- Ti3V2Si3 in P63/mcm, (11-22) surface: r2SCAN surface energy 2.38 J m-2
- Ni(NO₃)₂(0001) slab in P3̄: r2SCAN+U+rVV10 surface energy 0.19 J m-2
- ReTe3 in Im-3, (110) surface: r2SCAN+rVV10 surface energy 0.54 J m-2
- Pt27Cu5 in Cmmm, (111) surface: r2SCAN surface energy 2.00 J m-2